Pt_3 on Si(111) terminated with 1 ML CH3, counted as one CH3 per top Si atom, minimum-energy configuration found, non-reacted with the surface / rev-vdW-DF2 (remark: the same calculation in r2SCAN+rVV10 missed its lab check; may include a change of the surface itself; rests on an intact structure that is metastable against reacting with the surface; the program warned about an electronic state) / binding energy per atom against free atoms (positive if bound): 3.25 eV
In4 cluster on freestanding monolayer MoS2 with one in 16 top S atoms missing, minimum-energy configuration found, non-reacted with the surface / r2SCAN+rVV10 (remark: this method missed its lab check; the flat form isn't level) / binding energy per atom against free atoms (positive if bound): 2.36 eV
a 3-atom Ni cluster on monolayer WSe2, lowest form found, unreacted with the surface / rev-vdW-DF2 (remark: the same calculation in r2SCAN+rVV10 missed its lab check; rests on an intact structure that is metastable against reacting with the surface; the program warned about an electronic state; the flat form isn't level) / binding energy per atom against free atoms (positive if bound): 2.91 eV
platinum cluster (n = 2) on a bare MgO(100) substrate, minimum-energy configuration found, non-reacted with the surface / PBEsol (remark: the same calculation in r2SCAN+rVV10 missed its lab check; the program warned about an electronic state) / binding energy per atom against free atoms (positive if bound): 3.32 eV